Calculated properties

## MgSnSeO6 (space group P312)
RPA@r²SCAN results
formation energy: -1.6 eV per atom

## tetragonal PbMg₄SeTe₄ (space group I4/mmm)
SCAN results
remark: doubtful: it includes the strain energy of another functional's geometry
formation energy: -0.8 eV per atom

## trigonal ordered Cd₀.₁₂₅Mg₀.₈₇₅O (space group P3m1)
r²SCAN results
formation energy: -2.6 eV per atom

## monoclinic K₂YBiSeS₃ (space group Pm)
r²SCAN results
formation energy: -1.6 eV per atom

## V4MgC2Sb (space group P-6m2)
mBEEF results
remark: doubtful: it includes the strain energy of another functional's geometry
formation energy: -0.3 eV per atom

## NbCoGe (space group P4/nmm)
AM05 results
remark: doubtful: it includes the strain energy of another functional's geometry
formation energy: -0.5 eV per atom

## orthorhombic Hf₂TaNbGe₂ (space group Immm)
r²SCAN results
formation energy: -0.7 eV per atom

## hexagonal Mo₄InGeC₂ (space group P6̄m2)
PET-MAD-S 1.6 (machine-learned potential) results
formation energy: -0.1 eV per atom